{"compound": "cubic perovskite PbSnO3", "space_group": "Pm-3m, No. 221", "system": "at 4 GPa, starting from Pmmm", "method": "MS2", "enthalpy relative to the Pm-3m structure [meV/atom]": 0.00}
{"compound": "Na2PbZnBr6", "space_group": "P4/mmm, No. 123", "system": "under 1.5 GPa pressure", "method": "GGA-PBE", "lattice constant a [Å]": 5.629, "lattice constant c [Å]": 10.75, "density [g/cm³]": 3.888, "mean distance to the nearest neighbour [Å]": 2.806, "mean distance from the Na site to its 12 nearest neighbours [Å]": 3.893}
{"compound": "SrZrCo4Ge4", "space_group": "C2/m", "system": "+2.25% biaxial strain in the (010) plane, other dimensions held", "method": "GGA-PBEsol", "mean distance to the nearest neighbour [Å]": 2.453, "shortest distance from Ge to its first shell of neighbours [Å]": 2.288, "longest distance from Ge to its first shell of neighbours [Å]": 2.662}
{"compound": "brannerite-type CdV2O6", "method": "HSE", "calculated smallest direct gap [eV]": 3.560}